First-principles data

r2SCAN predicts that Hf4CoGe in I422 has a partial DOS of Hf 5d states at EF per eV and Hf atom of 0.79, a partial DOS of Co 3d states at EF per eV and Co atom of 0.45, a partial DOS of Ge 4s states at EF per eV and Ge atom of 0.006 and a partial DOS of Ge 4p states at EF per eV and Ge atom of 0.099.
r2SCAN gives Sc4HfZr3N8 in R-3m a CIELAB lightness of 81, an a* (CIELAB colour) of 14, a CIE b* of 80 and a CIELAB chroma C* of 81.